DFT results

Compound; Space group; System; Method; Remark; Result
Hg₄TeSe₂S; I4̄2m, No. 121; -; r2SCAN+rVV10; -; enthalpy of formation -0.20 eV atom⁻¹
Sr₂Au₃Ga; Cm, No. 8; spin-paired calculation; r2SCAN; -; "ρ 9.53 g/cm³; cohesive energy Ec 3.52 eV atom⁻¹; Fermi-level density of states 0.555 per eV per atom"
AgZn₃GaS₅; P1, No. 1; neutral V_S defect, at the S-rich extreme; r2SCAN; -; E_f 2.86 eV
NbRh(101); P4/mmm, No. 123; -; r2SCAN; -; r2SCAN-calculated energy of nondissociative adsorption of H₂O -1.02 eV
rhombohedral Al₄C₃; -; neutral V_C defect; r2SCAN; -; M_tot(with vacancy) − M_tot(pristine) 0.00 Bohr magnetons
Zn₈CrTi₇N₁₆; P1, No. 1; -; r2SCAN; -; cell volume per atom 11.9 Å^3/atom
Na₃CuF₆; R3̄, No. 148; -; r2SCAN+U+rVV10; -; incompressibility 52 GPa
WB₂₆N₂₇; Cm, No. 8; -; r2SCAN+rVV10; the magnetic order is undecided; "site magnetic moment (max.) 0.34 Bohr magnetons; saturation magnetic polarisation Js 0.02 T; lowest energy among non-FM spin configurations, referenced to FM 0.0 meV per magnetic atom"
half-Heusler ZrNiPb; -; species: O2; r2SCAN+rVV10; -; "energy liberated on incorporation of O₂ 10.02 eV per molecule; relative mass taken up as O₂ in the first step 6.0 %"
Hf₂ZrC₂(0001); R3̄m, No. 166; -; the study of adsorption in HSE06 (starting from r2SCAN's structures); -; HSE06 adsorption energy of CO -2.751 eV
Hf₃Cu₄Si₄; Immm, No. 71; -; r2SCAN; -; enthalpy of formation -0.54 eV atom⁻¹
BeZnGe₂As₄; I4̄, No. 82; -; the study of doping limits (r2SCAN, against HSE06's band edges); -; "n-type Fermi-level pinning position below the conduction band edge 0.267 eV; VBM-referenced Fermi energy at the hole-doping limit -0.30 eV"
Zn₂AlPN₄; I4̄, No. 82; -; HSE06; -; calculated band gap Eg 4.41 eV
orthorhombic ZnSiN₂; Pna2₁, No. 33; -; G0W0 with spin-orbit coupling; -; calculated band gap Eg 5.23 eV
Al₂CO; R3̄m, No. 166; Be_Al defect; a hydrogen-like model (on r2SCAN's band mass); a hydrogen-like estimate; "min(ET − EV, EC − ET) for the deepest defect level 0.07 eV; ionisation energy of the Be acceptor (EA − E_VBM) 0.07 eV"
Li₈AgTa₇O₂₄; P1, No. 1; -; HSE06; -; calculated band gap Eg 1.54 eV